Simulation summary

a free-standing (111) film of 5 cation layers cut from cubic P-43m HfO2, at -6% biaxial strain, bare, held to its symmetry by r²SCAN+rVV10 (remark: not checked against measurements; includes the effect of the field from its faces' net charge; keeps its phase only while its symmetry is held) => surface excess stress per side of the slab, parallel to the 6.73 Å cell axis (negative if compressive) 1.69 N/m, excess stress per surface transverse to the 6.73 Å cell edge (positive values tensile) 1.68 N/m, unsigned excess shear stress τ per film face along the cell's 6.73 Å side 0.02 N/m
gallium nitride GaN [P63mc], ordered alloy with In on 1 of 6 Ga sites, wurtzite-type, uncharged Ga5InN6 cell in space group P31m, [0001] tensile loading with all other stresses relaxed to zero by r²SCAN => interatomic distance of the most elongated Ga-N neighbor pair at 12.5% strain in tension 2.275 Å, interatomic distance of the most elongated Ga-N neighbor pair at 13.8% strain in tension 2.355 Å, interatomic distance of the most elongated Ga-N neighbor pair at 15% strain in tension 2.506 Å
clean (110) AlAs, reaction SiH4(g) → SiH3* + H* (dissociative adsorption; SiH3 goes to the As atom and H to the Al atom) at two bonded surface atoms (bare Al and bare As), calculated in a cell of 1.36 square nanometers by r²SCAN+rVV10 (remark: not checked against measurements) => reactant adsorption energy (negative if bound) -0.45 eV, E_rxn of the product vs. separated reactants -0.75 eV
clean (0001) facet of α-phase Al2O3, ordered monolayer of the phosphonic acid C11H23O3P (R-PO(OH)2 → RPO3H* + H*, R = undec-10-enyl, H* on a surface anion), packing density 3.41 molecules/nm², 2 per supercell by rev-vdW-DF2 (remark: this kind of calculation missed its lab check; protons moved, so the layer isn't quite the equation's product; includes a rearrangement of the surface) => height of the monolayer's topmost atom above that of the uncoated surface, excluding hydrogen atoms 12.3 Å
amorphous indium gallium zinc oxide with an atomic ratio of In:Ga:Zn = 2:1:1, Ga atom (neighbours O at 1.82, 1.83, 1.85 and 1.98 Å; nearest metal In at 3.09 Å; 2.33 Å from the defect) at interstitial H (charge +1; as a hydroxyl; nearest metals Ga at 2.3 Å, Zn at 2.5 Å, In at 2.7 Å, Ga at 2.7 Å and Zn at 2.8 Å) by r²SCAN (remark: such values missed their lab check; a learned potential made the glass) => NQCC C_Q for Ga-71 25.4 MHz, η (EFG) 0.22
amorphous SiO2 film surface with an areal OH density of 4.1/nm², tricarbonyl(1,3-cyclohexadiene)ruthenium adsorbed on a full inhibitor layer of butylphosphonic acid (bound by BuPO3H2 + OH* → PC4H10O3* + H2O; 3.4 per nm²), less one molecule per cell,, cell footprint 1.45 nm² by transition-state theory on ωB97M-V//r²SCAN+rVV10 (remark: not checked against measurements; one patch of a glass that a learned potential made; the slab has a lower form; with estimated vibrations) => Arrhenius activation energy for molecular desorption (250 °C) 0.83 eV, log10 of the rate coefficient for molecular desorption in s⁻¹ at 150 °C 8.2, log10 of the rate coefficient for molecular desorption in s⁻¹ at 250 °C 10.1, log10 of the rate coefficient for molecular desorption in s⁻¹ at 350 °C 11.4
an isolated pair of neutral Kr and Rh atoms, lowest electronic state found, spin-unrestricted by scalar-relativistic r²SCAN => number of unpaired electrons (n_α − n_β) at r = 1.4 Å 1, number of unpaired electrons (n_α − n_β) at r = 1.5 Å 1, number of unpaired electrons (n_α − n_β) at r = 1.6 Å 1, number of unpaired electrons (n_α − n_β) at r = 1.8 Å 1, number of unpaired electrons (n_α − n_β) at r = 2 Å 1, number of unpaired electrons (n_α − n_β) at r = 2.2 Å 1
α-N4Si3, argon interstitial, Δμ_i = 0 for all elements, relative to the elemental phases by rev-vdW-DF2 with HSE06 band edges (remark: a lower state may be missing; not checked against measurements) => formation energy (E_F = E_g/2) 2.63 eV, thermodynamically stable charge state at E_F = E_VBM + E_g/2 0.00 e
second saddle point along the path for aqueous-phase Si–N cleavage by HF2⁻ in a Si(NH2)2F–NHSiH3 cluster representing silicon nitride, no further explicit waters, etchant at 1 mol/L, associative path; at this point: H transfer by ωB97M-V/SMD//B3LYP-D4 => Wiberg bond index (WBI) for the Si-N bond to the departing group 0.65, IAO partial charge of the central Si 1.81 e, intrinsic atomic orbital (IAO) charge of the departing nitrogen -1.20 e
polar orthorhombic O2Zr, arsenic interstitial by HSE06 (remark: a lower state may be missing; the host's gap may be too narrow; this method missed its lab check) => charge-state transition level (3+/1+) referenced to the VBM 3.22 eV, charge-state transition level (3+/1+) under the CBM 2.31 eV
H transfer to the surface, AlH3(N(CH3)3)* → AlH2(N(CH3)3)* + H*, on Co(0001) by rev-vdW-DF2 (remark: this method missed its lab check; it probably has a faster way to split) => activation barrier relative to the adsorbed reactant 0.04 eV, apparent activation barrier, referenced to the gas-phase reactant -2.86 eV
HfF4 in the amorphous phase, reaction Hf* + 4 F* + 3 SiH4(g) → Hf vacancy + HfH3F(g) + 3 SiH3F(g) at a top Hf atom (originally bonded to 6 F), simulation cell with a 1.39 nm² cross-section parallel to the surface by RPBE//r²SCAN+rVV10 (remark: r2SCAN+rVV10 missed its lab check on which materials etch; one site of one small amorphous model) => overall reaction energy per removed atom 4.28 eV
bare NiAl (110) substrate, surface Ni atom (bonded to 6 Al and 3 Ni, and to W of the adsorbate; 0.3 Å below the adsorbate-free surface's top heavy atom) beside intact adsorbed WF6, 1.08 nm⁻² coverage by r²SCAN on r²SCAN+rVV10 geometries (remark: partly dissociated, with a bond stretched by over 18%; may be in another magnetic state; at best metastable, as a reacted form is lower) => initial-state Bader charge of Ni (no core hole) -1.91 e, Bader charge of Ni with the core hole (hole charge included) -1.21 e
hydroxylated anatase TiO2(001), with 4.7 terminal OH per nm², C atom (bonded to 3 H and Si; one of 3 alike) of intact adsorbed SiMe3(NMe2), coverage 0.78 per nm² by HSE06 ΔSCF on r²SCAN+rVV10 geometries (remark: not checked against measurements; the real surface's full reconstruction is left out; at best metastable, as a reacted form is lower) => ΔBE(C 1s) vs. C bonded to 3 H and 1 Si in Me3SiNMe2(g) -0.38 eV
gas-phase reaction Mo(CO)5(OH2) → Mo(CO)4(OH2) + CO by a collision-limit estimate on ωB97M(2)//PBE0-D3(BJ) (remark: not checked against measurements) => log10 of the upper-bound first-order rate constant (s⁻¹) in the high-pressure limit at 200 °C 1.8, log10 of the upper-bound first-order rate constant (s⁻¹) in the high-pressure limit at 300 °C 4.6, log10 of the upper-bound first-order rate constant (s⁻¹) in the high-pressure limit at 400 °C 6.5
Y-Cu-Al compound YCu4Al8 [I4/mmm], DFT-r2SCAN optimised crystal structure by PBEsol + Boltzmann transport with a constant mean free path (remark: not checked against measurements) => relative resistivity change in a transverse magnetic field (orbital effect, averaged over three axes, B times mean free path of 100 T nm) 3.6 %, relative resistivity change in a transverse magnetic field (orbital effect, averaged over three axes, B times mean free path of 1000 T nm) 84 %, orbital contribution to the longitudinal magnetoresistance at Bλ = 100 T nm, averaged over x, y and z 1.7 %, orbital contribution to the longitudinal magnetoresistance at Bλ = 1000 T nm, averaged over x, y and z 24 %